TiNiSi4 (R-3m), (11-20) surface, 3.7 Å film | PET-OMat-S (machine-learned potential) | surface energy per unit area 1.4 J/m²
scheelite zirconium germanate(001) surface, 10.5 Å thick film | PBE+rVV10L (remark: doubtful: it includes the strain energy of another functional's geometry) | surface energy per unit area 1.1 J/m²
α-diniobium carbide(100) surface (Pnma), 16.3 Å thick film | PBEsol | surface energy per unit area 3.4 J/m²
zeta-Fe2N-type ditungsten carbide(001) surface, 7.8 Å thick film | AM05 (remark: doubtful: it includes the strain energy of another functional's geometry) | surface energy per unit area 3.9 J/m²
rock-salt nickel hydride(110) surface, 11.7 Å thick film | r2SCAN | surface energy per unit area 1.8 J/m²
strontium magnesium selenide (SrMgSe2) (P4/mmm), (110) surface plane, 14.8 Å thick film | r2SCAN | surface energy per unit area 0.2 J/m²
MgAl4 intermetallic (P-1), (010) surface plane, 14.1 Å thick film | PET-OMAD-S (machine-learned potential) (remark: doubtful) | surface energy per unit area 1.0 J/m²
Zn2SSe(11-20) surface (R3m), 5.8 Å thick film | PBEsol | surface energy per unit area 0.5 J/m²
bridgmanite (magnesium metasilicate), (100) surface plane, 4.9 Å thick film | PBEsol | surface energy per unit area 1.3 J/m²
dibarium silicide(111) surface (Fm-3m), 18.5 Å thick film | PBEsol (remark: doubtful: it includes the strain energy of another functional's geometry) | surface energy per unit area 0.4 J/m²
B3Sb2As(100) surface (Imm2), 3.6 Å thick film | PBEsol | surface energy per unit area 1.1 J/m²
molybdenum mononitride(101) surface (I4/mmm), 8.3 Å thick film | LDA (remark: doubtful: it includes the strain energy of another functional's geometry) | surface energy per unit area 2.4 J/m²
WMo intermetallic (Cmmm), (010) surface plane, 6.7 Å thick film | PW91 (remark: doubtful: it includes the strain energy of another functional's geometry) | surface energy per unit area 3.0 J/m²
AgAl intermetallic (R-3m), (11-20) surface plane, 10.2 Å thick film | PBEsol | surface energy per unit area 1.0 J/m²
B2NP(11-20) surface (R3m), 4.3 Å thick film | PBEsol | surface energy per unit area 1.1 J/m²
indium aluminum nitride (InAlN2) (P3m1), (11-20) surface plane, 8.3 Å thick film | PBEsol | surface energy per unit area 1.5 J/m²